Simulation summary

crystal	symmetry	functional	remark	enthalpy of formation [eV/atom]	observed
CaSrZrSnO6	P4/mmm	MACE-MPA-0 (machine-learned potential)	-	-2.78	-
HCrO2	Pnma	PBEsol	doubtful: it includes the strain energy of another functional's geometry	-1.66	Cr2O3(H2O) (phase not stated): formation enthalpy -358 kcal/mol (298 K)